reaction of HF(aq) with the silicon nitride model cage Si$_4$(NH)$_6$ that breaks the Si–N bond of Si(NH$_2$)-NH at one corner (remaining corners terminated with H), microsolvated by 3 additional H2O, c(etchant) = 1 mol/L, direct path without an adduct
functional: ωB97M-V/C-PCM//B3LYP-D4
remark: this method missed its lab check
Gibbs energy of the reactant complex relative to the separated reactants (25 °C): 12.0 kJ/mol
Gibbs energy of the transition state relative to the separated reactants (Si-F forms and Si-N breaks, 25 °C): 29.3 kJ/mol
Gibbs energy of the product complex relative to the separated reactants (25 °C): -101.6 kJ/mol

HF$_2$⁻-induced splitting of SiF$_3$-OSi(OH)F$_2$ (SiO$_2$ model cluster) at its Si–O bond under aqueous conditions, explicit solvation by 3 further H2O, 1 mol dm⁻³ etchant, by an associative mechanism
functional: ωB97M-V/C-PCM//B3LYP-D4
remark: this method missed its lab check
Gibbs energy of the reactant complex relative to the separated reactants (25 °C): 10.9 kJ/mol
Gibbs energy of the first transition state relative to the separated reactants (Si-F forms and 2 H transfers, 25 °C): 12.4 kJ/mol
Gibbs energy of the first intermediate relative to the separated reactants (adduct, 25 °C): -30.5 kJ/mol
Gibbs energy of the second transition state relative to the separated reactants (Si-F forms and H transfer, 25 °C): -21.2 kJ/mol
Gibbs energy of the second intermediate relative to the separated reactants (adduct, 25 °C): -36.1 kJ/mol
Gibbs energy of the third transition state relative to the separated reactants (Si-O breaks and H transfer, 25 °C): -44.6 kJ/mol

Si etch reaction in which HO$_2$⁻(aq) cleaves the Si-Si bond of the model cluster Si(SiH$_3$)(OH)$_2$-SiH$_3$ and retains its own O-O bond, explicit solvation by 3 further H2O, 1 mol dm⁻³ etchant, by an associative mechanism
functional: ωB97M-V/SMD//B3LYP-D4
remark: this method missed its lab check
Gibbs energy of the reactant complex relative to the separated reactants (25 °C): -13.8 kJ/mol
Gibbs energy of the first transition state relative to the separated reactants (Si-O forms, 25 °C): 12.1 kJ/mol
Gibbs energy of the intermediate relative to the separated reactants (adduct, 25 °C): -7.2 kJ/mol
Gibbs energy of the second transition state relative to the separated reactants (Si-Si breaks and H transfer, 25 °C): 11.1 kJ/mol
Gibbs energy of the product complex relative to the separated reactants (25 °C): -109.6 kJ/mol

the aqueous cleavage of the Si-O bond of SiH(SiH3)2-OH (a cluster model of silicon) by F⁻, 3 further explicit waters, etchant at 1 mol/L, associative path
functional: LC-ωPBE-D3(BJ)/SMD//B3LYP-D4
remark: this method missed its lab check
Gibbs energy of the reactant complex relative to the separated reactants (25 °C): 23.7 kJ/mol
Gibbs energy of the first transition state relative to the separated reactants (Si-F forms, 25 °C): 52.0 kJ/mol
Gibbs energy of the intermediate relative to the separated reactants (adduct, 25 °C): 41.5 kJ/mol
Gibbs energy of the second transition state relative to the separated reactants (Si-O breaks and 2 H transfers, 25 °C): 89.4 kJ/mol
Gibbs energy of the product complex relative to the separated reactants (25 °C): 39.9 kJ/mol

aqueous oxidation of the Si-H bond of Si(AsH2)(SiH3)(OH)-H (a cluster model of silicon with arsenic) by H2O2, 3 additional explicit water molecules, 1 M etchant, stepwise oxidation
functional: LC-ωPBE-D3(BJ)/SMD//B3LYP-D4
remark: this method missed its lab check
Gibbs energy of the reactant complex relative to the separated reactants (25 °C): 21.6 kJ/mol
Gibbs energy of the intermediate relative to the separated reactants (adduct, 25 °C): 76.3 kJ/mol
Gibbs energy of the second transition state relative to the separated reactants (H-O forms, Si-H breaks, O-O breaks and H transfer, 25 °C): 142.0 kJ/mol
Gibbs energy of the product complex relative to the separated reactants (25 °C): -422.2 kJ/mol

Si-O bond-breaking step in wet etching of low-k SiCOH (modeled by the Si(CH$_3$)$_3$-OSiH$_3$ cluster) by H$_2$SO$_4$ in water, microsolvated by 3 additional H2O, c(preassociated etchant) = 1 mol/L, direct path without an adduct
functional: r²SCAN-D4/SMD//B3LYP-D4
remark: this method missed its lab check
Gibbs energy of the reactant complex relative to the separated reactants (25 °C): 23.5 kJ/mol
Gibbs energy of the transition state relative to the separated reactants (Si-O forms, Si-O breaks and 2 H transfers, 25 °C): 100.4 kJ/mol
Gibbs energy of the product complex relative to the separated reactants (25 °C): 26.3 kJ/mol

Ge–Ge bond cleavage in Ge(SiH$_3$)$_2$(OH)-GeH$_3$ (SiGe cluster model) by H2O in aqueous solution, neat H₂O, associative path, 3 added explicit H₂O
functional: ωB97M-V/C-PCM//B3LYP-D4
remark: this method missed its lab check
Gibbs energy of the reactant complex relative to the separated reactants (25 °C): 18.3 kJ/mol
Gibbs energy of the first intermediate relative to the separated reactants (adduct, 25 °C): 139.2 kJ/mol
Gibbs energy of the second transition state relative to the separated reactants (Ge-Ge breaks, 25 °C): 152.9 kJ/mol
Gibbs energy of the second intermediate relative to the separated reactants (with the bond broken and a new group on the center, 25 °C): 150.3 kJ/mol
Gibbs energy of the third intermediate relative to the separated reactants (with the bond broken and a new group on the center, 25 °C): 136.2 kJ/mol
Gibbs energy of the product complex relative to the separated reactants (25 °C): 23.0 kJ/mol

the aqueous cleavage of the Si-Si bond of Si(SiH3)2(OH)-SiH3 (a cluster model of silicon) by OH⁻, 1 further explicit water, etchant at 1 mol/L, associative path
functional: ωB97M-V/C-PCM//B3LYP-D4
remark: this method missed its lab check; with so few waters the separated reactants lie too high, so the etchant seems too reactive
Gibbs energy of the reactant complex relative to the separated reactants (25 °C): -50.9 kJ/mol
Gibbs energy of the first transition state relative to the separated reactants (Si-O forms and H transfer, 25 °C): 5.0 kJ/mol
Gibbs energy of the first intermediate relative to the separated reactants (adduct, 25 °C): -37.2 kJ/mol
Gibbs energy of the second transition state relative to the separated reactants (Si-Si breaks, 25 °C): -23.4 kJ/mol
Gibbs energy of the second intermediate relative to the separated reactants (with the bond broken and a new group on the center, 25 °C): -47.2 kJ/mol
Gibbs energy of the third transition state relative to the separated reactants (H transfer, 25 °C): -31.9 kJ/mol